Task: estimate the PBEsol result for orthorhombic UPt (Cmcm) (remark: doubtful: a label or description may not fit the structure that was computed; without LO-TO splitting).
Answer: ω_max(Γ) 160 cm^-1

Q: What does r²SCAN+D3(BJ) give for triclinic C₂H₆N₁₀S₂ (P1̄) (P = 3 GPa) (remark: without LO-TO splitting)?
A: The ω_max(Γ) is 3240 cm^-1.

Q: What does EAM (force field) give for orthorhombic Ag₃CuAl₄ (Pmmm) (remark: without LO-TO splitting)?
A: The ω_max(Γ) is 273 cm^-1.

Task: estimate the Stillinger-Weber (force field) result for Zn5SeTe4 (I-4m2) (remark: without LO-TO splitting).
Answer: ω_max(Γ) 304 cm^-1

Q: What does PBEsol give for Al3NbO7 (Pnma) (remark: without LO-TO splitting)?
A: The ω_max(Γ) is 1024 cm^-1.

Q: What does PET-OMat-S (machine-learned potential) give for tetragonal Cu₄InSn₂Sb (I4/mmm) (remark: without LO-TO splitting)?
A: The ω_max(Γ) is 164 cm^-1.

Q: What does PBEsol give for tetragonal Sc₅PdSi₄ (P4/mmm) (remark: doubtful: the cell's symmetry or starting geometry may have kept it from a lower structure; without LO-TO splitting)?
A: The ω_max(Γ) is 280 cm^-1.

Q: What does HSE06+D3(BJ) give for orthorhombic C₁₀H₆N₄O₄ (Fmmm) (remark: without LO-TO splitting)?
A: The ω_max(Γ) is 3243 cm^-1.